Simulation summary

According to r²SCAN, Ba on Ti's site in rutile TiO2 [P42/mnm] has a closest barium–oxygen distance, charge state 0 of 2.35 angstrom, an off-center displacement of Ba (charge state 0) of 0.64 angstrom, a closest barium–oxygen distance, charge state -2 of 2.33 angstrom and an off-center displacement of Ba (charge state -2) of 0.38 angstrom.

According to r²SCAN, zirconium-site barium (BaZr) in PbZrO3 (lead zirconate) [Pbam, no. 55] (remark: this charge state isn't settled) has a closest barium–oxygen distance, charge state +4 of 2.50 angstrom, an off-center displacement of Ba (charge state +4) of 0.37 angstrom, a closest barium–oxygen distance, charge state +2 of 2.50 angstrom, an off-center displacement of Ba (charge state +2) of 0.40 angstrom, a closest barium–oxygen distance, charge state 0 of 2.49 angstrom and an off-center displacement of Ba (charge state 0) of 0.44 angstrom.

At the r²SCAN level, hafnium-site barium (BaHf) in baddeleyite-type hafnium oxide (remark: this charge state isn't settled) shows a closest barium–oxygen distance, charge state -1 of 2.36 angstrom and an off-center displacement of Ba (charge state -1) of 0.41 angstrom.

At the HSE level, silicon-site barium (BaSi) in sinoite (disilicon dinitride oxide) (remark: this charge state isn't settled) shows a closest barium–oxygen distance, charge state 0 of 2.26 angstrom, an off-center displacement of Ba (charge state 0) of 2.39 angstrom, a closest barium–oxygen distance, charge state -1 of 2.30 angstrom, an off-center displacement of Ba (charge state -1) of 2.19 angstrom, a closest barium–oxygen distance, charge state -2 of 2.31 angstrom and an off-center displacement of Ba (charge state -2) of 1.46 angstrom.

At the HSE level, tin-site barium (BaSn) in cassiterite (tin dioxide) shows a closest barium–oxygen distance, charge state +2 of 2.30 angstrom, an off-center displacement of Ba (charge state +2) of 0.72 angstrom, a closest barium–oxygen distance, charge state 0 of 2.37 angstrom, an off-center displacement of Ba (charge state 0) of 0.46 angstrom, a closest barium–oxygen distance, charge state -1 of 2.34 angstrom and an off-center displacement of Ba (charge state -1) of 0.49 angstrom.

At the DD-RSH-CAM level, Ba on Mg's site in MgO [Fm-3m] shows a closest barium–oxygen distance, charge state +3 of 2.25 angstrom, an off-center displacement of Ba (charge state +3) of 0.03 angstrom, a closest barium–oxygen distance, charge state +2 of 2.26 angstrom, an off-center displacement of Ba (charge state +2) of 0.03 angstrom, a closest barium–oxygen distance, charge state +1 of 2.26 angstrom and an off-center displacement of Ba (charge state +1) of 0.03 angstrom.

At the HSE level, aluminum-site barium (BaAl) in α-alumina shows a closest barium–oxygen distance, charge state -1 of 2.20 angstrom and an off-center displacement of Ba (charge state -1) of 0.60 angstrom.